First-principles data

DFT-r2SCAN gives Ni9Al2Sb (nickel aluminum antimonide) (No. 123) a DOS at E_F of 0.48 per eV per atom.

DFT-r2SCAN gives ScNbCo2Sb2 (Pmn21) a hull distance of 10 meV per atom, an E_coh per atom of 4.79 eV atom⁻¹, a theoretical density of 7.75 g cm⁻³ and a formation energy E_f calculated with spin–orbit coupling (SOC) of -0.618 eV atom⁻¹.

DFT-r2SCAN gives YCoSb2 (yttrium cobalt antimonide) (No. 129) (remark: metallic, and in good metals electrons carry most of the heat) a Pugh's ratio B/G of 1.77, a P-wave velocity V_P of 4.32 km/s, a transverse speed of sound of 2.45 km/s, a mean acoustic wave velocity of 2.73 km/s, a T_Debye of 289 K and a κ_min of 0.65 W/(m K).

DFT-r2SCAN gives B33 nitinol a reflectivity at 450 nm of 53 %, a reflectivity at 550 nm of 52 %, a reflectivity at 633 nm of 54 % and a reflectivity at 650 nm of 55 %.

DFT-r2SCAN gives RbThBS4 (No. 11) an electron mass parallel to the b-axis of 1.5 mₑ, an effective electron mass in the a direction of 3.1 mₑ and an electron effective mass perpendicular to the ab plane of 11 mₑ.

r²SCAN+rVV10 gives the Ba-Rh-Ag-Bi compound Ba2Rh3AgBi4 (No. 115) a barium 5p occupation number per atom of 6.0, a Ba 5p-band center vs. E_F (occupied states) of -13.57 eV, a rhodium 4d occupation number per atom of 8.6, a Rh 4d-band center vs. E_F (occupied states) of -1.94 eV, a silver 4d occupation number per atom of 9.8 and an Ag 4d-band center vs. E_F (occupied states) of -5.19 eV.

DFT-r2SCAN predicts that Sc3Ag4Zn4 (Immm) has a real dielectric function ε_1(633 nm) of -9.0 and an imaginary dielectric function ε_2(633 nm) of 11.

DFT-r2SCAN predicts that Cu2Au3Zn (Cmmm) has a formation energy from the elements of -0.1 eV atom⁻¹.